Simulation summary

Al (aluminium) in I4/mmm by EAM (force field) => E − E_fcc 47.25 meV/atom
hcp Pt in P63/mmc by PBE (remark: doubtful: it includes the strain energy of another functional's geometry) => E − E_fcc 58.28 meV/atom
hcp copper by GFN1-xTB (tight binding) => E − E_fcc 4.28 meV/atom
Ti (titanium) in Im-3m by MEAM (force field) => E − E_fcc -24.42 meV/atom